Within CCSD(T)//ωB97X-D3(BJ), the gas-phase dissociative ionization e⁻ + GeF2Cl2 → GeFCl2 + F⁺ + 2 e⁻ (remark: not checked against measurements) is found to have a thermochemical onset at 0 K of 22.63 eV.
An O atom (neighbours Ga at 1.85 Å (which has 4 O), Ga at 1.85 Å (4 O), Ga at 2.05 Å (4 O); 2.84 Å from the defect) at an O vacancy (charge +1; the missing O was bonded to 3 Ga; nearest metals Ga at 1.8 Å, Ga at 1.9 Å, Ga at 2.6 Å, Ga at 3.1 Å and Ga at 3.5 Å) in amorphous Ga$_{2}$O$_{3}$ was studied in HSE06 on r2SCAN geometries (remark: a learned potential made the glass; this form is never the stable one in HSE06), where its integrated s spin density within the atom's PAW sphere equals 0.010 electrons and its l = 1 projected spin population in the atom's PAW augmentation sphere equals 0.049 electrons.
The reaction MoO2Cl2 → MoO2Cl* + Cl* at a full inhibitor layer of ethanethiol (bound by EtSH → C2H5S* + ½ H2; 5.0 per nm²) on bare TiN(100) slab (lateral cell area: 1.78 nm²) was studied in rev-vdW-DF2//r2SCAN+rVV10 (remark: not checked against measurements; from a constrained structure, not a true saddle), where its E$_{TS}$ − E(separated reactants) equals -1.35 eV and its change in transition-state energy on inhibition, inhibited minus uninhibited, most favourable site on each surface equals 1.90 eV.
Within r2SCAN+rVV10, the reaction Mg(C5H5)2(g) → MgC5H5* + C5H5* (dissociative adsorption; MgC5H5 goes to the P atom and C5H5 to the In atom) at two bonded surface atoms (bare In and bare P) on clean InP(110) surface (1.47 nm² slab cell) is found to have a ZPE correction to the adsorption energy of the unreacted adsorbed state of 0.00 eV and a ZPE contribution to the overall reaction energy, from the separated reactants to the product of -0.02 eV.
Within optB88-vdW//rev-vdW-DF2, Ni(iPr-amd)2 adsorbed on Si-terminated NiSi2(111) (iPr-amd: N,N'-diisopropylacetamidinate) (remark: the same calculation in rev-vdW-DF2 missed its lab check) is found to have a binding energy to the surface (negative if bound) of -3.40 eV and a formation energy w.r.t. Ni(s) + CH$_{4}$(g) + NH$_{3}$(g) + H$_{2}$(g) of 11.28 eV.
An N atom (in C4H14HfN3; bonded to 2 C and Hf; one of 2 alike) of the adsorbed product of the step N-Hf(NMe2)3* + NH3 → N-Hf(NH2)(NMe2)2* + HNMe2 (earlier: Hf(NMe2)4 binds at N-H and loses NMe2 as HNMe2) on β-Si$_{3}$N$_{4}$(0001) surface with 6.0 NH$_{2}$ and 6.0 NH groups per nm² (adsorbed at a surface density of 0.67 × 10¹⁴ per cm²) was studied in HSE06 ΔSCF on r2SCAN+rVV10 geometries (remark: not checked against measurements; the product may have lower forms), where its core-level shift (CLS) of N 1s referenced to the N atom with 2 C and one Hf as nearest neighbors in an isolated Hf(NMe2)4 molecule equals -1.84 eV.
C on N's site in BN (F-43m) was studied in DD-RSH-CAM (remark: a charge may not be stable; a lower state may be missing; this method missed its lab check), where its (+/0) level relative to the valence band maximum equals 0.25 eV, its (+/0) level's depth below the conduction band minimum equals 6.29 eV, its (0/-) level relative to the valence band maximum equals 1.49 eV and its (0/-) level's depth below the conduction band minimum equals 5.05 eV.
Within DFT (LDA), wurtzite GaN with 8.33% Li and 8.33% Nb on the cation sublattice (fully relaxed, single Ga$_{40}$Li$_{4}$Nb$_{4}$N$_{48}$ SQS, single domain) (remark: not checked against measurements) is found to have an elastic tensor component C$_{11}$ of 305 GPa, an elastic tensor component C$_{12}$ of 131 GPa, an elastic tensor component C$_{13}$ of 96 GPa, an elastic tensor component C$_{33}$ of 290 GPa and an elastic tensor component C$_{44}$ of 79 GPa.
Within DFT-r2SCAN, rock-salt LuS (Fm$\bar{3}$m, no. 225) (remark: not checked against measurements) is found to have a Drude plasma frequency squared, (ħω_p,D)² of 54.6 eV².
Within transition-state theory on optB88-vdW//r2SCAN+rVV10, the reaction [C2H5O]* + Mo(NtBu)2(NMe2)2 → NMe2* + [C2H5O]Mo(NtBu)2(NMe2) (Mo(NtBu)2(NMe2)2 = bis(tert-butylimido)bis(dimethylamido)molybdenum) at a full inhibitor layer of ethanol (bound by EtOH + OH* → C2H5O* + H2O; 5.4 per nm²), less one molecule per cell, on amorphous Al2O3 with 7.2 OH per nm² (1.11 nm² cell, gas at 10 Pa) (remark: not checked against measurements; crowded by its periodic images; from a constrained structure, not a true saddle; one patch of a glass that a learned potential made; the constraint may raise the top; the slab has a lower form; with estimated vibrations) is found to have an activation energy of the reaction from the adsorbed state, from the local Arrhenius slope at 250 °C of 1.82 eV and a common logarithm of the forward reaction rate coefficient (per second, from the adsorbed state) at 250 °C of -9.5.
Within DFT-r2SCAN, an O atom (bonded to 2 In and 1 Ga at 1.84 to 2.12 Å) in amorphous phase of In-Ga-Zn-O with 3:2:1 cation stoichiometry (undefected host, quenched structure no. 1) (remark: such values missed their lab check; a learned potential made the glass) is found to have a ¹⁷O quadrupolar coupling constant C_Q of 5.26 MHz and a η (EFG) of 0.25.
Within r2SCAN with HSE06 band edges, Y on Si's site in HfSiO4 (I41/amd) (remark: the carriers may be the host's own; a charge may not be stable; less sure for a partly filled d or f shell; the host's gap may be too narrow; the carriers probably lie mostly on the host's atoms; this method missed its lab check) is found to have a (3+/2+) level relative to the valence band maximum of 0.33 eV and a (3+/2+) level's depth below the conduction band minimum of 6.92 eV.
Within ωB97M-V//ωB97X-D3(BJ), the gas-phase dissociation YH3⁺ (rearranged) → YH2 + H⁺ (remark: not checked against measurements) is found to have a dissociation energy at 0 K of 9.10 eV.
Within LAK on r2SCAN geometries, an O atom (bonded to 2 In and 2 Zn at 1.90 to 2.18 Å) in amorphous In-Zn oxide (In:Zn = 1:3) (defect-free, quenched sample 3) (remark: such values missed their lab check; a learned potential made the glass; the sign means little, as η is near 1) is found to have a ¹⁷O quadrupolar coupling constant C_Q of -1.83 MHz.
Within HSE06-D3(BJ)//r2SCAN+rVV10, the reaction PH2(tBu) → PH2* + tBu* (PH2(tBu) = (tert-butyl)phosphine) on unpassivated, adsorbate-free p(2x2) Si$_{0.5}$Ge$_{0.5}$(100) with buckled surface dimers (lateral cell area: 1.22 nm²) (remark: r2SCAN+rVV10 missed its lab check on barriers; a lower path may exist; one random arrangement of the alloy) is found to have an activation barrier from the adsorbed state of 2.91 eV and an E$_{TS}$ − E(separated reactants) of 0.94 eV.
Si on Ga's site next to a vacancy of Ga in zinc-blende GaP (F-43m) (in the lowest form on its migration path) was studied in DFT-HSE06 (remark: not checked against measurements), where its relaxation volume for q = -2, E$_{F}$ at the VBM equals -17.1 Å³ and its V$_{rel}$ (q = -2, E$_{F}$ = CBM) equals -10.7 Å³.
Within r2SCAN+rVV10//rev-vdW-DF2, an adlayer of atomic Al on Al-terminated θ-CuAl2(001) (1.46 nm² cell) (remark: not checked against measurements; lies above a mixture of thinner and denser layers in rev-vdW-DF2) is found to have an E$_{form}$ per adsorbate (mean, 2.7 nm⁻², μ_Al = bulk Al) of 0.18 eV, an E$_{form}$ per adsorbate (mean, 5.5 nm⁻², μ_Al = bulk Al) of 0.10 eV and an E$_{form}$ per adsorbate (mean, 8.2 nm⁻², μ_Al = bulk Al) of 0.04 eV.
Within ωB97M-V//ωB97X-D3(BJ), gaseous RuH(CO) (name: carbonylhydridoruthenium) (remark: not checked against measurements) is found to have an IE_v of 8.09 eV and an IP_ad of 7.88 eV.
initially bare Si(111), with adatoms and rest atoms (2×2), after adsorbing 10.4 H per nm² (1.53 nm² cell) was studied in r2SCAN+rVV10 (remark: a rebuilt layer, which a real surface needn't reach; from a provisional projection), where its ICOHP(H-Si), mean for added H bonded to 1 Si equals -6.00 eV and its average covalent bond order ICOBI between H and Si for newly added H bonded to 1 Si equals 0.95.
Within r2SCAN + spin-orbit coupling + Boltzmann transport with a constant mean free path, orthorhombic CaIn$_{2}$Ni (Cmcm, no. 63) (geometry optimized at the r²SCAN level, axis convention a < c < b) (remark: the same calculation in r2SCAN missed its lab check) is found to have a Hall carrier density at 295 K from the absolute value of the average Hall coefficient of 12.6 ×10²² cm⁻³ and a Hall mobility μ$_{H}$ at 295 K per nanometer of mean free path of 0.332 cm²/(V s).
A free-standing [111] NW (diameter 1.68 nm) of cubic Al$_{3}$Sc (Pm$\bar{3}$m, no. 221) (92-atom Al$_{69}$Sc$_{23}$ repeat unit) was studied in DFT-r2SCAN, where its density of states at the Fermi level equals 0.448 states/(eV atom).
Sn substituting for one Nb atom at a depth of 0.7 Å in Si-terminated NbSi$_{2}$(10$\bar{1}$2) (tin relaxes away from the ideal site) was studied in rev-vdW-DF2, where its height of Sn relative to the top atomic plane of the clean surface equals 0.32 angstrom, its Δr(Sn) relative to the lattice site equals 1.27 angstrom, its distance between Sn and the closest Si atom equals 2.95 angstrom, its distance between Sn and the closest Nb atom equals 3.08 angstrom, its net charge on tin (Bader partitioning) equals 0.32 e and its maximum displacement of the host atoms equals 1.19 angstrom.
Within LC-ωPBE-D3(BJ)/SMD//B3LYP-D4, the aqueous cleavage of the Si-O bond of Si(OH)2-O in the ring Si(OH)2O(Si(OH)2O)2 (a cluster model of strained SiO2) by H3PO4 (3 additional explicit water molecules, 1 M etchant, associative mechanism) (remark: this method missed its lab check; the change with temperature is unreliable) is found to have a log10 of the per-bond transition state theory rate in s⁻¹ at 80 °C in 1 M etchant of 0.3 and a log10 of the per-bond transition state theory rate in s⁻¹ at 160 °C in 1 M etchant of 0.3.
monoclinic (P21/c) Hf$_{0.5}$Zr$_{0.5}$O$_{2}$ where Y and Gd occupy 3.12% and 3.12% of the cation sites and compensating vacancies occupy 1.56% of the O sites (zero stress, one Hf$_{15}$Zr$_{15}$YGdO$_{63}$ special quasirandom structure (SQS)) was studied in HSE06 on r2SCAN+rVV10 geometries (remark: not checked against measurements; 4f levels left out), where its highest occupied level relative to that of the polar Pca2_1 phase, aligned at the anions equals 0.04 eV and its CBO with respect to the polar Pca21 phase, aligned at the anions equals 0.46 eV.
A P atom (in a molecule with no bond to the surface; bonded to 3 O and C) of intact adsorbed BuPO3H2 on amorphous SiO$_{2}$ with a surface Si-CH$_{3}$ density of 4.1 nm⁻² (adsorbed at a surface density of 0.69 × 10¹⁴ per cm²) was studied in PBEsol ΔSCF on r2SCAN+rVV10 geometries (remark: its lab check passed, but had no case like this; one small patch, and a learned potential made the glass), where its P 2p3/2 binding energy (referenced to the vacuum level of the adsorbate-free surface, calibrated to one measured line) equals 137.68 eV.
Within r2SCAN+rVV10, one Nb atom on free-standing pristine monolayer GaSe (remark: not checked against measurements; the top is a crossing of two electronic states; a trap on the path costs more to leave; the highest hop lies on one face, not in the crossing) is found to have a through-sheet diffusion barrier from where the atom lands of 0.05 eV.
Within DFT-r2SCAN, an O atom (bonded to 2 In and 2 Zn; 3.37 Å from the defect) at interstitial H (charge -1; as a hydroxyl; nearest metals Zn at 2.4 Å, Ga at 2.5 Å, Zn at 2.6 Å, In at 2.8 Å and In at 3.0 Å) in amorphous In-Ga-Zn oxide (In:Ga:Zn = 5:1:6) (remark: such values missed their lab check; a learned potential made the glass; it may ionize in a larger cell; metals trap two of the electrons, and in HSE06 such forms are almost never as stable as charge +1) is found to have a ¹⁷O quadrupolar coupling constant C_Q of 2.82 MHz and a η (EFG) of 0.62.
the gas-phase reaction Rh(EtCp)(cod) + H2 → RhH(cod) + EtCpH (cod: 1,5-cyclooctadiene) was studied in transition-state theory on PBE0-D3(BJ) (remark: not checked against measurements; the saddle lies below the separated products; oxidative addition wasn't searched), where its common logarithm of the pseudo-unimolecular rate constant in s⁻¹ at 200 °C with the co-reactant at 100 Pa equals -11.9, its common logarithm of the pseudo-unimolecular rate constant in s⁻¹ at 300 °C with the co-reactant at 100 Pa equals -9.1 and its common logarithm of the pseudo-unimolecular rate constant in s⁻¹ at 400 °C with the co-reactant at 100 Pa equals -7.2.
Within scalar-relativistic MP2, a neutral Ne atom interacting with a neutral Hf atom in vacuum (spin treatment: unrestricted, state: lowest found) (remark: unlike r2SCAN's) is found to have a net number of unpaired electrons at 1.5 Å of 2 and a net number of unpaired electrons at 1.6 Å of 2.
the reaction SiH3F* → SiH2F* + H* on Si-terminated tetragonal MoSi2(112) was studied in rev-vdW-DF2, where its d$_{TS}$(Si-H), breaking bond equals 1.66 angstrom, its magnitude of the imaginary frequency at the transition state in the rigid-slab approximation equals 100 cm-1, its total net Bader charge of the adsorbed species in the TS geometry equals -0.27 e and its change in forward activation energy on including zero-point energy equals -0.07 eV.
Within DFT-r2SCAN, a Zn atom (bonded to 5 O; 3.31 Å from the defect) at an O vacancy holding one H (charge +1; as H on metal; the missing O was bonded to 2 Ga and 1 Zn; nearest metals Ga at 1.9 Å, Zn at 2.4 Å, Ga at 2.9 Å, Ga at 3.0 Å and In at 3.5 Å) in amorphous InGaZnO4 (remark: not checked against measurements; a learned potential made the glass; without the cell's charged background, about 0.2 eV higher per unit of positive charge; with the core hole its sign may differ) is found to have a Zn 1s BE shift (initial state only) vs. mean Zn BE of the defect-free film of -0.39 eV and a defect-induced initial-state shift in the Zn 1s binding energy of the same atom of -0.04 eV.
Within DFT-r2SCAN, V_O with added F near the a-HfO$_{2}$/a-In$_{3}$GaZn$_{2}$O$_{8}$ interface (5.1 Å into the a-HfO$_{2}$ from interface 1) (remark: one site in one model; shallow levels aren't counted) is found to have a stable charge state across the a-In$_{3}$GaZn$_{2}$O$_{8}$ band gap of 1 e.